r2SCAN+rVV10 run on amorphous SiO2 surface with an OH density of 4.1 nm⁻², reaction O-H* + AlMe2(OiPr) → O-AlMe(OiPr)* + CH4 (AlMe2(OiPr) = isopropoxodimethylaluminium) at a full inhibitor layer of (dimethylamino)trimethylsilane (bound by SiMe3(NMe2) + H* → SiC3H9* + C2H7N; 2.8 per nm²), less one molecule per cell,, cell footprint 1.45 nm² (remark: not checked against measurements; an unconfirmed saddle; one patch of a glass that a learned potential made; the slab has a lower form) finished: apparent barrier (transition state vs. separated reactants) = -0.46 eV, activation barrier relative to the adsorbed state = 0.65 eV, transition-state destabilization by the inhibitor (positive if raised), inhibited minus uninhibited surface at their respective best sites = 0.76 eV